Calculated properties

Task: estimate the r²SCAN+rVV10 result for initially bare wurtzite ZnO(10-10), after adsorbing 11.9 H per nm² (1.34 nm² cell) (remark: a rebuilt layer, which a real surface needn't reach).
Answer: surface-modification-induced change in vacuum level relative to the electrostatic potential at the slab center -1.10 eV

Q: What does RPBE//r²SCAN+rVV10 give for Cl-adsorbed In0.5Ga0.5As(110) (θ = 16.5 Cl/nm², initially adsorbate-free surface) (1.46 nm^2 surface supercell) (remark: a rebuilt layer, which a real surface needn't reach; r2SCAN+rVV10 missed its lab check on level shifts; the alloy is an ordered stand-in)?
A: The surface-modification-induced change in vacuum level relative to the electrostatic potential at the slab center is 1.95 eV.

Q: What does HSE06//r²SCAN+rVV10 give for the (001) surface of anatase TiO2, initially clean, following adsorption of 3.1 HF nm⁻² (1.28 nm^2 surface supercell) (remark: a rebuilt layer, which a real surface needn't reach; the starting surface has a lower form)?
A: The surface-modification-induced change in vacuum level relative to the electrostatic potential at the slab center is 0.75 eV.

Q: What does RPBE//r²SCAN+rVV10 give for GaN(0001) with 3.8 × 10¹⁴ HF/cm² adsorbed on an initial termination of 75% Ga–OH and 25% Ga–H2O (1.05 nm^2 surface supercell) (remark: a rebuilt layer, which a real surface needn't reach; the polar slab has an unscreened field; the starting surface has a lower form)?
A: The surface-modification-induced change in vacuum level relative to the electrostatic potential at the slab center is 0.73 eV.

Task: estimate the rev-vdW-DF2//r²SCAN+rVV10 result for a rearranged form of amorphous Al2O3 with F, after adsorbing 5.4 HF per nm² (1.11 nm² cell) (remark: a rebuilt layer, which a real surface needn't reach; one patch of a glass that a learned potential made).
Answer: surface-modification-induced change in vacuum level relative to the electrostatic potential at the slab center -1.05 eV

Q: What does rev-vdW-DF2//r²SCAN+rVV10 give for α-quartz SiO2(10-10) with 7.6 vicinal silanols per nm², after adsorbing 4.6 HF per nm² (1.31 nm^2 surface supercell)?
A: The surface-modification-induced change in vacuum level relative to the electrostatic potential at the slab center is 0.22 eV.

Task: estimate the rev-vdW-DF2//r²SCAN+rVV10 result for hydroxylated MgO(111), with 13.1 bridging OH per nm², after replacing 3.3 OH per nm² by F (0.92 nm² cell).
Answer: surface-modification-induced change in vacuum level relative to the electrostatic potential at the slab center 0.81 eV

Task: estimate the r²SCAN+rVV10 result for AlN(10-10) passivated by one OH on each outermost Al and one H on each outermost N, after replacing 4.3 OH per nm² by Br (0.93 nm^2 surface supercell) (remark: the starting surface has a lower form).
Answer: surface-modification-induced change in vacuum level relative to the electrostatic potential at the slab center 1.04 eV